Simulation summary

1. LaFe3Ge2 in P63/mmc, substitutional As on the Ge site (AsGe), 1 out of 12: hybrid DFT (HSE06) electronic density of states near the Fermi level (within about 0.4 eV) 0.388 states/eV per atom, spin polarisation in the vicinity of the Fermi level -14.35 %, net μ_spin per cell 44.64 μB, largest single-site spin moment (m_max) 2.983 μB